At the RPBE level, AlV₂C (space group #194) (MAX phase, (0001)[11̄00] shear, other stresses relaxed) (remark: not checked against measurements) shows a shear strain (engineering) at peak stress of 11.8 %.

At the RPBE level, Al₃Ni₂ (space group #164) (D5₁₃ structure, (0001)[1̄21̄0] shear, all other stress components relaxed) (remark: not checked against measurements; the indices depend on the axes' setting, which may be turned 180° about c from the usual one) shows a shear strain (engineering) at peak stress of 18.4 %.

At the RPBE level, Re (space group P63/mmc) (in shear on (0001) along [1-100], other stresses relaxed) (remark: not checked against measurements; in r2SCAN the structure is unstable, or nearly so, even before it's strained; earlier instabilities weren't tested) shows a shear strain (engineering) at peak stress of 8.3 %.

At the PBEsol level, Ta (space group Im-3m) (in shear on (123) along [-1-11], other stresses relaxed) (remark: not checked against measurements; in r2SCAN an instability sets in before the peak) shows a shear strain (engineering) at peak stress of 21 %.

At the optB88-vdW level, ZrS₂ (space group #164) (1T, shear along [11̄00] on (0001), with the other stress components fully relaxed) (remark: not checked against measurements; the indices depend on the axes' setting, which may be turned 180° about c from the usual one) shows a shear strain (engineering) at peak stress of 8.8 %.

At the PBEsol level, Co (space group #225) (under (111)[112̄] shear, all other stress components relaxed) (remark: not checked against measurements; in PBEsol an instability sets in before the peak) shows a shear strain (engineering) at peak stress of 15.7 %.

At the r2SCAN level, BeTe (space group #216) (under (111)[11̄0] shear, all other stress components relaxed) (remark: not checked against measurements) shows a shear strain (engineering) at peak stress of 38.5 %.